First-principles data

When MnNi3Al2Zn2 in P4mm (2 + 2 superlattice) is calculated with MACE-MPA-0 (machine-learned potential), the compression modulus is 136 GPa.
When YAlN₂ in P3m1, no. 156 is calculated with GGA-PBEsol, the compression modulus is 138 GPa.
We ran SevenNet-0 (machine-learned potential) on α-Ge and found that its compression modulus is 43 GPa. When it is measured, the bulk modulus is 77 GPa (experimental reference value).
We ran Stillinger-Weber (force field) on Cd₂ZnSeSTe in Pmn2₁, no. 31 (superlattice with 2/2 periodicity) and found that its compression modulus is 60 GPa.
When MoNiCuIr in Pmmm, no. 47 is calculated with PET-OMat-S (machine-learned potential), the compression modulus is 240 GPa.
We ran PET-OMat-S (machine-learned potential) on Ag₂InSn in P2/m, no. 10 (superlattice with 1/1 periodicity) and found that its compression modulus is 51 GPa.
We ran MACE-MPA-0 (machine-learned potential) on SbAlNAs in P3m1, no. 156 and found that its compression modulus is 70 GPa.
When AlBNAs in P3m1, no. 156 is calculated with MACE-MPA-0 (machine-learned potential), the compression modulus is 118 GPa.
We ran PET-OMAD-S (machine-learned potential) on CuIr in P4/nmm, no. 129 (superlattice with 2/2 periodicity) and found that its compression modulus is 239 GPa.
When ScInB₂O₆ in R32, no. 155 (superlattice with 2/2 periodicity) is calculated with MACE-MPA-0 (machine-learned potential), the compression modulus is 150 GPa.
When KSnSb in P6₃mc, no. 186 is calculated with PET-OMAD-S (machine-learned potential), the compression modulus is 22 GPa.
When CuAgPdSn in Pm, no. 6 (superlattice with 1/1 periodicity) is calculated with PET-OMat-S (machine-learned potential), the compression modulus is 107 GPa.
We ran PET-MAD-S 1.6 (machine-learned potential) on LaYCF in R3m, no. 160 (superlattice with 1/1 periodicity) and found that its compression modulus is 74 GPa.
We ran GGA-PBEsol on W₆ReMo in P2/m, no. 10 (superlattice with 1/1 periodicity) and found that its compression modulus is 326 GPa.
When Na₆BiP in P6̄m2, no. 187 (superlattice with 1/1 periodicity) is calculated with PET-OMat-S (machine-learned potential), the compression modulus is 19 GPa.
When Ga6As4BiSb in Pmn21 (2 + 2 superlattice) is calculated with MACE-MPA-0 (machine-learned potential), the compression modulus is 51 GPa.